DFT results

LaRhZnSi2 (I-4m2); r²SCAN; lanthanum 5d density of states at the Fermi energy per eV per lanthanum atom 0.59; lanthanum 4f density of states at the Fermi energy per eV per lanthanum atom 0.080; rhodium 4d density of states at the Fermi energy per eV per rhodium atom 0.62; zinc 3d density of states at the Fermi energy per eV per zinc atom 0.021; silicon 3p density of states at the Fermi energy per eV per silicon atom 0.31
orthorhombic Ti8CoGa2 (Immm); r²SCAN; titanium 3d density of states at the Fermi energy per eV per titanium atom 0.66; cobalt 3d density of states at the Fermi energy per eV per cobalt atom 0.38; gallium 4s density of states at the Fermi energy per eV per gallium atom 0.010; gallium 4p density of states at the Fermi energy per eV per gallium atom 0.16
orthorhombic LiLa2ThS5 (Cmc21); r²SCAN; lanthanum 5d density of states at the Fermi energy per eV per lanthanum atom 0.35; lanthanum 4f density of states at the Fermi energy per eV per lanthanum atom 0.11; thorium 6d density of states at the Fermi energy per eV per thorium atom 0.32; thorium 5f density of states at the Fermi energy per eV per thorium atom 0.22; sulfur 3p density of states at the Fermi energy per eV per sulfur atom 0.024
Y8CoSn2 (C2/m); r²SCAN; yttrium 4d density of states at the Fermi energy per eV per yttrium atom 0.57; cobalt 3d density of states at the Fermi energy per eV per cobalt atom 0.11; tin 5s density of states at the Fermi energy per eV per tin atom 0.011; tin 5p density of states at the Fermi energy per eV per tin atom 0.19
Ag2Au8Si (Imm2); r²SCAN; silver 4d density of states at the Fermi energy per eV per silver atom 0.032; gold 5d density of states at the Fermi energy per eV per gold atom 0.061; silicon 3p density of states at the Fermi energy per eV per silicon atom 0.33
CaAs3 (P-1); r²SCAN; calcium 3d density of states at the Fermi energy per eV per calcium atom 0.005; arsenic 4s density of states at the Fermi energy per eV per arsenic atom 0.001; arsenic 4p density of states at the Fermi energy per eV per arsenic atom 0.021
monoclinic YMg3Ni (P21/m); r²SCAN; yttrium 4d density of states at the Fermi energy per eV per yttrium atom 0.70; nickel 3d density of states at the Fermi energy per eV per nickel atom 0.28
tetragonal WNi3Pt4 (I4/mmm); r²SCAN; tungsten 5d density of states at the Fermi energy per eV per tungsten atom 0.79; nickel 3d density of states at the Fermi energy per eV per nickel atom 1.42; platinum 5d density of states at the Fermi energy per eV per platinum atom 0.55
InCr2V2Te8 (Imm2); r2SCAN+rVV10; indium 5s density of states at the Fermi energy per eV per indium atom 0.017; indium 5p density of states at the Fermi energy per eV per indium atom 0.034; chromium 3d density of states at the Fermi energy per eV per chromium atom 0.091; vanadium 3d density of states at the Fermi energy per eV per vanadium atom 0.59; tellurium 5s density of states at the Fermi energy per eV per tellurium atom 0.008; tellurium 5p density of states at the Fermi energy per eV per tellurium atom 0.099
monoclinic Ba6ZnGa3 (P21/m); r²SCAN; barium 5d density of states at the Fermi energy per eV per barium atom 0.66; zinc 3d density of states at the Fermi energy per eV per zinc atom 0.005; gallium 4s density of states at the Fermi energy per eV per gallium atom 0.032; gallium 4p density of states at the Fermi energy per eV per gallium atom 0.49
hexagonal LaAu2In (P63/mmc); r²SCAN; lanthanum 5d density of states at the Fermi energy per eV per lanthanum atom 0.83; lanthanum 4f density of states at the Fermi energy per eV per lanthanum atom 0.087; gold 5d density of states at the Fermi energy per eV per gold atom 0.10; indium 5s density of states at the Fermi energy per eV per indium atom 0.051; indium 5p density of states at the Fermi energy per eV per indium atom 0.71
trigonal NiMnSbO6 (P-31c); r2SCAN+U; nickel 3d density of states at the Fermi energy per eV per nickel atom 0.30; manganese 3d density of states at the Fermi energy per eV per manganese atom 0.15; antimony 5s density of states at the Fermi energy per eV per antimony atom 0.001; antimony 5p density of states at the Fermi energy per eV per antimony atom 0.010; oxygen 2p density of states at the Fermi energy per eV per oxygen atom 0.53
tetragonal Sr4LaIn5 (P4/mmm); r²SCAN; strontium 4d density of states at the Fermi energy per eV per strontium atom 0.34; lanthanum 5d density of states at the Fermi energy per eV per lanthanum atom 0.57; lanthanum 4f density of states at the Fermi energy per eV per lanthanum atom 0.079; indium 5s density of states at the Fermi energy per eV per indium atom 0.040; indium 5p density of states at the Fermi energy per eV per indium atom 0.48
hexagonal LuIrSn (P-62m); r²SCAN; lutetium 5d density of states at the Fermi energy per eV per lutetium atom 0.56; lutetium 4f density of states at the Fermi energy per eV per lutetium atom 0.005; iridium 5d density of states at the Fermi energy per eV per iridium atom 0.48; tin 5s density of states at the Fermi energy per eV per tin atom 0.016; tin 5p density of states at the Fermi energy per eV per tin atom 0.48
PdAu2Zn7 (P3m1); r²SCAN; palladium 4d density of states at the Fermi energy per eV per palladium atom 0.14; gold 5d density of states at the Fermi energy per eV per gold atom 0.063; zinc 3d density of states at the Fermi energy per eV per zinc atom 0.006
orthorhombic Sr3Pd2Cu (Pnma); r²SCAN; strontium 4d density of states at the Fermi energy per eV per strontium atom 0.54; palladium 4d density of states at the Fermi energy per eV per palladium atom 0.12; copper 3d density of states at the Fermi energy per eV per copper atom 0.089
hexagonal Cu5Ga (P-62m); r²SCAN; copper 3d density of states at the Fermi energy per eV per copper atom 0.090; gallium 4s density of states at the Fermi energy per eV per gallium atom 0.078; gallium 4p density of states at the Fermi energy per eV per gallium atom 0.41
YCu2Au4Al (R-3m); r²SCAN; yttrium 4d density of states at the Fermi energy per eV per yttrium atom 0.83; copper 3d density of states at the Fermi energy per eV per copper atom 0.099; gold 5d density of states at the Fermi energy per eV per gold atom 0.078; aluminum 3p density of states at the Fermi energy per eV per aluminum atom 0.46
cubic ZrCoCuAl (F-43m); r²SCAN; zirconium 4d density of states at the Fermi energy per eV per zirconium atom 0.51; cobalt 3d density of states at the Fermi energy per eV per cobalt atom 0.32; copper 3d density of states at the Fermi energy per eV per copper atom 0.14; aluminum 3p density of states at the Fermi energy per eV per aluminum atom 0.13
Ti4ZnSn (C2/m); r²SCAN; titanium 3d density of states at the Fermi energy per eV per titanium atom 0.66; zinc 3d density of states at the Fermi energy per eV per zinc atom 0.010; tin 5s density of states at the Fermi energy per eV per tin atom 0.005; tin 5p density of states at the Fermi energy per eV per tin atom 0.086
LaSnSe (I4/mmm); r2SCAN+rVV10; lanthanum 5d density of states at the Fermi energy per eV per lanthanum atom 0.57; lanthanum 4f density of states at the Fermi energy per eV per lanthanum atom 0.072; tin 5s density of states at the Fermi energy per eV per tin atom 0.041; tin 5p density of states at the Fermi energy per eV per tin atom 0.64; selenium 4p density of states at the Fermi energy per eV per selenium atom 0.061
monoclinic AgNiBr4 (P2/m); r2SCAN+U+rVV10; silver 4d density of states at the Fermi energy per eV per silver atom 0.69; nickel 3d density of states at the Fermi energy per eV per nickel atom 0.022; bromine 4p density of states at the Fermi energy per eV per bromine atom 0.48
trigonal LiAc6Si2S14 (P3); r2SCAN+rVV10; actinium 6d density of states at the Fermi energy per eV per actinium atom 0.051; actinium 5f density of states at the Fermi energy per eV per actinium atom 0.072; silicon 3p density of states at the Fermi energy per eV per silicon atom 0.010; sulfur 3p density of states at the Fermi energy per eV per sulfur atom 0.70
HfZrCu4Al2 (P-6m2); r²SCAN; hafnium 5d density of states at the Fermi energy per eV per hafnium atom 0.65; zirconium 4d density of states at the Fermi energy per eV per zirconium atom 0.73; copper 3d density of states at the Fermi energy per eV per copper atom 0.092; aluminum 3p density of states at the Fermi energy per eV per aluminum atom 0.31
hexagonal V4CuGaC2 (P-6m2); r²SCAN; vanadium 3d density of states at the Fermi energy per eV per vanadium atom 0.99; copper 3d density of states at the Fermi energy per eV per copper atom 0.28; gallium 4s density of states at the Fermi energy per eV per gallium atom 0.004; gallium 4p density of states at the Fermi energy per eV per gallium atom 0.061; carbon 2p density of states at the Fermi energy per eV per carbon atom 0.039
trigonal BaCaZn2Ge2 (P-3m1); r²SCAN; barium 5d density of states at the Fermi energy per eV per barium atom 0.47; calcium 3d density of states at the Fermi energy per eV per calcium atom 0.082; zinc 3d density of states at the Fermi energy per eV per zinc atom 0.004; germanium 4s density of states at the Fermi energy per eV per germanium atom 0.003; germanium 4p density of states at the Fermi energy per eV per germanium atom 0.11
tetragonal GdB4 (P4/mbm); r²SCAN; gadolinium 5d density of states at the Fermi energy per eV per gadolinium atom 0.21; gadolinium 4f density of states at the Fermi energy per eV per gadolinium atom 0.033; boron 2p density of states at the Fermi energy per eV per boron atom 0.056
hexagonal Sc3Cu2Ag3 (P-62m); r²SCAN; scandium 3d density of states at the Fermi energy per eV per scandium atom 0.88; copper 3d density of states at the Fermi energy per eV per copper atom 0.062; silver 4d density of states at the Fermi energy per eV per silver atom 0.052
trigonal NbVGeC (P-3m1); r²SCAN; niobium 4d density of states at the Fermi energy per eV per niobium atom 0.57; vanadium 3d density of states at the Fermi energy per eV per vanadium atom 1.05; germanium 4s density of states at the Fermi energy per eV per germanium atom 0.039; germanium 4p density of states at the Fermi energy per eV per germanium atom 0.22; carbon 2p density of states at the Fermi energy per eV per carbon atom 0.088
Ca2Cu5Ga5 (Pmmm); r²SCAN; calcium 3d density of states at the Fermi energy per eV per calcium atom 0.43; copper 3d density of states at the Fermi energy per eV per copper atom 0.093; gallium 4s density of states at the Fermi energy per eV per gallium atom 0.056; gallium 4p density of states at the Fermi energy per eV per gallium atom 0.31
ZrZn2 (P6/mmm); r²SCAN; zirconium 4d density of states at the Fermi energy per eV per zirconium atom 1.57; zinc 3d density of states at the Fermi energy per eV per zinc atom 0.024
monoclinic Au3GaAl2 (P21/m); r²SCAN; gold 5d density of states at the Fermi energy per eV per gold atom 0.055; gallium 4s density of states at the Fermi energy per eV per gallium atom 0.063; gallium 4p density of states at the Fermi energy per eV per gallium atom 0.30; aluminum 3p density of states at the Fermi energy per eV per aluminum atom 0.24